cubic diamond (C), substitutional iodine dopant (I_C), charge state +1, free-carrier scattering neglected by r2SCAN + T-matrix and Boltzmann transport (remark: this method missed its lab check on dopants that give free carriers) -> threshold defect concentration (lowering the lattice thermal conductivity at 300 K by 10%) 8e+17 cm⁻³, threshold defect concentration (lowering the lattice thermal conductivity at 300 K by 50%) 1.1e+19 cm⁻³
ZnInGaO4 (R3m), gallium-site aluminum (Al_Ga), ordered structure, neutral defect, directionally averaged by HSE06 (partly with r2SCAN force constants) + T-matrix and Boltzmann transport (remark: the same calculation in r2SCAN missed its lab check; the real, disordered material conducts heat much less well) -> threshold defect concentration (lowering the lattice thermal conductivity at 300 K by 10%) 4.6e+20 cm⁻³
periclase (MgO), magnesium-site boron (B_Mg), +1 charge state, B displaced from the lattice site on relaxation, without phonon–carrier scattering by r2SCAN + T-matrix and Boltzmann transport (remark: this method missed its lab check on dopants that give free carriers; the defect's scattering is probably a little low) -> threshold defect concentration (lowering the lattice thermal conductivity at 300 K by 10%) 2.9e+19 cm⁻³, threshold defect concentration (lowering the lattice thermal conductivity at 300 K by 50%) 4.6e+20 cm⁻³
zinc-blende GaP, oxygen in an interstitial position (O_i), zero net charge by r2SCAN + T-matrix and Boltzmann transport (remark: this method missed its lab check; rough, as an atom is too loosely held to be harmonic) -> threshold defect concentration (lowering the lattice thermal conductivity at 300 K by 10%) 7.9e+18 cm⁻³, threshold defect concentration (lowering the lattice thermal conductivity at 300 K by 50%) 1.1e+20 cm⁻³
wurtzite AlN (P6_3mc), aluminum-site boron (B_Al), direction-averaged value for charge-neutral defects by HSE06 (partly with r2SCAN force constants) + T-matrix and Boltzmann transport (remark: the same calculation in r2SCAN missed its lab check) -> threshold defect concentration (lowering the lattice thermal conductivity at 300 K by 10%) 2.9e+19 cm⁻³, threshold defect concentration (lowering the lattice thermal conductivity at 300 K by 50%) 4.9e+20 cm⁻³
3C-SiC, carbon-site strontium (Sr_C), charge state +4, free-carrier scattering neglected by PBEsol (partly with r2SCAN force constants) + T-matrix and Boltzmann transport (remark: the same calculation in r2SCAN missed its lab check on dopants that give free carriers; the defect's scattering is probably a little low; from a small supercell, whose images affect the defect strongly; rough, as an atom is too loosely held to be harmonic) -> threshold defect concentration (lowering the lattice thermal conductivity at 300 K by 10%) 3.5e+18 cm⁻³, threshold defect concentration (lowering the lattice thermal conductivity at 300 K by 50%) 4.3e+19 cm⁻³
diamond-cubic Ge (Fd-3m), sodium in an interstitial position (Na_i), charge state +1, free-carrier scattering neglected by HSE06 (partly with r2SCAN force constants) + T-matrix and Boltzmann transport (remark: the same calculation in r2SCAN missed its lab check on dopants that give free carriers) -> threshold defect concentration (lowering the lattice thermal conductivity at 300 K by 10%) 3e+19 cm⁻³, threshold defect concentration (lowering the lattice thermal conductivity at 300 K by 50%) 7.7e+20 cm⁻³
bixbyite In2O3 (Ia-3), oxygen-site phosphorus (P_O), +1 charge state, P displaced from the lattice site on relaxation, without phonon–carrier scattering by r2SCAN + T-matrix and Boltzmann transport (remark: this method missed its lab check on dopants that give free carriers; the defect's scattering is probably a little low) -> threshold defect concentration (lowering the lattice thermal conductivity at 300 K by 10%) 2.8e+19 cm⁻³, threshold defect concentration (lowering the lattice thermal conductivity at 300 K by 50%) 5.2e+20 cm⁻³